First-principles data

reaction AlH(hfac)* → Al(hfac)* + H* on Ir(111), hfac: hexafluoroacetylacetonate; harmonic transition-state theory on r2SCAN+rVV10//rev-vdW-DF2 (remark: the same calculation in rev-vdW-DF2 missed its lab check on barriers; a bond is so stretched that an adsorbate may be little more than its pieces; the barrier may be far too high, as the path may not begin at the reactant's lowest pose); log10 kf(200 °C) in s⁻¹: 8.7; log10 kf(300 °C) in s⁻¹: 9.3; log10 kf(400 °C) in s⁻¹: 9.8
reaction Ru(cyclo[CH2CHCHCHCHCH])(cymene)* → Ru(cymene)* + cyclo[CH2CHCHCHCHCH]* on Ru(0001), cymene: p-cymene; harmonic transition-state theory on optB88-vdW//rev-vdW-DF2 (remark: the same calculation in rev-vdW-DF2 missed its lab check on barriers; the barrier may be far too high, as the path may not begin at the reactant's lowest pose; no saddle, as the path falls straight to the products); log10 kf(200 °C) in s⁻¹: 3.6; log10 kf(300 °C) in s⁻¹: 5.3; log10 kf(400 °C) in s⁻¹: 6.5; log10(k_rev/s⁻¹) at 300 °C, per site at unit coverages: -2.6
the reaction SiCl2SiCl3* → SiCl3* + SiCl2* on Si-terminated CoSi2(111); harmonic transition-state theory on RPBE//rev-vdW-DF2; log10 kf(200 °C) in s⁻¹: 5.7; log10 kf(300 °C) in s⁻¹: 6.9; log10 kf(400 °C) in s⁻¹: 7.7; log10(k_rev/s⁻¹) at 300 °C, per site at unit coverages: 1.3
the reaction Mo(NH2)F6* → Mo(NH)F6* + H* on Mo/N-terminated β-Mo2N(001); harmonic transition-state theory on RPBE//rev-vdW-DF2; log10 kf(200 °C) in s⁻¹: 0.9; log10 kf(300 °C) in s⁻¹: 3.0; log10 kf(400 °C) in s⁻¹: 4.5; log10(k_rev/s⁻¹) at 300 °C, per site at unit coverages: 4.8
reaction Ti(Cp)* → Ti(cyclo[CCHCHCHCH])* + H* on Al-terminated γ-TiAl(110); harmonic transition-state theory on optB88-vdW//rev-vdW-DF2 (remark: the same calculation in rev-vdW-DF2 missed its lab check on barriers); log10 kf(200 °C) in s⁻¹: -4.9; log10 kf(300 °C) in s⁻¹: -1.9; log10 kf(400 °C) in s⁻¹: 0.2; log10(k_rev/s⁻¹) at 300 °C, per site at unit coverages: 0.5
the reaction MoO2Br* → MoOBr* + O* on Si-terminated Mo3Si(110); harmonic transition-state theory on rev-vdW-DF2 (remark: this method missed its lab check on barriers); log10 kf(200 °C) in s⁻¹: 4.8; log10 kf(300 °C) in s⁻¹: 6.2; log10 kf(400 °C) in s⁻¹: 7.3; log10(k_rev/s⁻¹) at 300 °C, per site at unit coverages: 7.3
H2* dissociation to 2 H* on Mo(110) pre-covered with 3.6 Br atoms/nm², slab cell with a surface area of 1.12 nm²; harmonic transition-state theory on optB88-vdW//rev-vdW-DF2 (remark: the same calculation in rev-vdW-DF2 missed its lab check on clean surfaces' barriers); log10 kf(200 °C) in s⁻¹: 12.7; log10 kf(300 °C) in s⁻¹: 12.8; log10 kf(400 °C) in s⁻¹: 12.9; log10(k_rev/s⁻¹) at 300 °C, per site at unit coverages: 4.9; log10 γ (reaction probability per gas-phase collision with the surface, no blocking by the layer, 300 °C): -0.1
CH2NH(ads) → CHNH(ads) + H(ads) on Si-terminated tetragonal MoSi2(112); harmonic transition-state theory on RPBE//rev-vdW-DF2; log10 kf(200 °C) in s⁻¹: 2.6; log10 kf(300 °C) in s⁻¹: 4.5; log10 kf(400 °C) in s⁻¹: 5.7; log10(k_rev/s⁻¹) at 300 °C, per site at unit coverages: 7.0; common logarithm of the reaction probability per molecule striking the surface from the gas at 300 °C: -3.9